crystal; space group; measured; functional; result
Hg₂Cd₂ZnTe₅; I4̄m2, no. 119; -; DFT (r2SCAN); "volumetric mass density 6.50 g/cm^3; formation energy with respect to competing phases 11 meV atom⁻¹; atomization energy per atom 2.00 eV per atom"
K2MgF4; I4/mmm; density = 2.88 g/cm³ (pycnometry); r2SCAN+rVV10; "volumetric mass density 2.93 g/cm^3; formation energy with respect to competing phases -1 meV atom⁻¹; atomization energy per atom 4.47 eV per atom"
La₄Bi₂O; I4mm, no. 107; -; r2SCAN+rVV10; "volumetric mass density 7.90 g/cm^3; formation energy with respect to competing phases 54 meV atom⁻¹; atomization energy per atom 5.19 eV per atom; density of states at the Fermi level 0.56 per eV per atom"
alpha-NaVO3; C2/c; density = 2.91 g/cm³ (α, monoclinic, single crystal, directly measured); r2SCAN+rVV10; "volumetric mass density 3.01 g/cm^3; formation energy with respect to competing phases -38 meV atom⁻¹; atomization energy per atom 5.44 eV per atom"
SrCuScS₃; Cmcm, no. 63; -; DFT (r2SCAN); "volumetric mass density 4.03 g/cm^3; formation energy with respect to competing phases -46 meV atom⁻¹; atomization energy per atom 4.96 eV per atom"
Ag₈Ga₇RhO₁₆; R3̄m, no. 166; -; hybrid DFT (HSE06); "volumetric mass density 7.32 g/cm^3; formation energy with respect to competing phases -5 meV atom⁻¹"
double perovskite Sr₂CaReO₆; -; -; DFT (r2SCAN); "volumetric mass density 6.01 g/cm^3; formation energy with respect to competing phases -19 meV atom⁻¹; atomization energy per atom 5.78 eV per atom; density of states at the Fermi level 0.12 per eV per atom"
B2 ZrRu; -; -; DFT (r2SCAN); "volumetric mass density 9.22 g/cm^3; formation energy with respect to competing phases -218 meV atom⁻¹; atomization energy per atom 6.71 eV per atom; density of states at the Fermi level 0.23 per eV per atom"
LaZn4Ga3; P4/mmm; -; r2SCAN+rVV10; "volumetric mass density 6.93 g/cm^3; formation energy with respect to competing phases 20 meV atom⁻¹; atomization energy per atom 2.88 eV per atom; density of states at the Fermi level 0.23 per eV per atom"
Ta₃Pd₇Au₂; I4/mmm, no. 139; -; DFT (r2SCAN); "volumetric mass density 14.93 g/cm^3; formation energy with respect to competing phases 22 meV atom⁻¹; atomization energy per atom 5.34 eV per atom; density of states at the Fermi level 0.42 per eV per atom"
Ca₃C₃Cl₂; Cmcm, no. 63; -; r2SCAN+rVV10; "volumetric mass density 2.58 g/cm^3; formation energy with respect to competing phases -49 meV atom⁻¹; atomization energy per atom 5.34 eV per atom"
PbNi8Co3(PO4)8; P1; -; r2SCAN+U; "volumetric mass density 4.53 g/cm^3; formation energy with respect to competing phases 32 meV atom⁻¹"
Ti₆Sn₅; P6₃/mmc, no. 194; -; DFT (r2SCAN); "volumetric mass density 6.90 g/cm^3; formation energy with respect to competing phases -13 meV atom⁻¹; atomization energy per atom 4.43 eV per atom; density of states at the Fermi level 0.65 per eV per atom"
Li₂SiO₃; Cmc2₁, no. 36; density = 2.52 g/cm³; r2SCAN+rVV10; "volumetric mass density 2.58 g/cm^3; formation energy with respect to competing phases -45 meV atom⁻¹; atomization energy per atom 5.53 eV per atom"
Ba₂La₂Co₄O₁₁; Pmmm, no. 47; -; r2SCAN+U; "volumetric mass density 6.61 g/cm^3; formation energy with respect to competing phases 18 meV atom⁻¹; density of states at the Fermi level 0.11 per eV per atom"
Sc₅AsSe₅; C2/m, no. 12; -; DFT (r2SCAN); "volumetric mass density 4.78 g/cm^3; formation energy with respect to competing phases -3 meV atom⁻¹; atomization energy per atom 5.14 eV per atom; density of states at the Fermi level 0.34 per eV per atom"
Tl₂TeS₃; Pnma, no. 62; -; r2SCAN+rVV10; "volumetric mass density 6.43 g/cm^3; formation energy with respect to competing phases -35 meV atom⁻¹; atomization energy per atom 3.00 eV per atom"
La₃ZnN; Pm3̄m, no. 221; -; DFT (r2SCAN); "volumetric mass density 6.29 g/cm^3; formation energy with respect to competing phases 53 meV atom⁻¹; atomization energy per atom 4.36 eV per atom; density of states at the Fermi level 0.79 per eV per atom"
Mg₇In₄; P6̄m2, no. 187; -; DFT (r2SCAN); "volumetric mass density 4.06 g/cm^3; formation energy with respect to competing phases 11 meV atom⁻¹; atomization energy per atom 2.08 eV per atom; density of states at the Fermi level 0.26 per eV per atom"
epsilon-TaN; P6̄2m, no. 189; density = 14.1 g/cm³ (hexagonal, directly measured, not X-ray density), cohesive energy = 7.8 eV per atom (hexagonal, atomization enthalpy at 298 K, thermochemical cycle); DFT (r2SCAN); "volumetric mass density 14.25 g/cm^3; formation energy with respect to competing phases -106 meV atom⁻¹; atomization energy per atom 7.69 eV per atom; density of states at the Fermi level 0.08 per eV per atom"
GaS2; C2/m; -; r2SCAN+rVV10; "volumetric mass density 3.83 g/cm^3; formation energy with respect to competing phases 151 meV atom⁻¹; atomization energy per atom 3.59 eV per atom"
LiY₃Al₂; P3̄m1, no. 164; -; DFT (r2SCAN); "volumetric mass density 3.77 g/cm^3; formation energy with respect to competing phases 5 meV atom⁻¹; atomization energy per atom 3.86 eV per atom; density of states at the Fermi level 0.59 per eV per atom"
KZnInSe₃; Cmcm, no. 63; -; DFT (r2SCAN); "volumetric mass density 4.74 g/cm^3; formation energy with respect to competing phases 58 meV atom⁻¹; atomization energy per atom 3.02 eV per atom"
A15 Cr₃Ge; -; density = 7.28 g/cm³ (cubic); DFT (PBEsol); "volumetric mass density 8.18 g/cm^3; formation energy with respect to competing phases -145 meV atom⁻¹; density of states at the Fermi level 0.75 per eV per atom"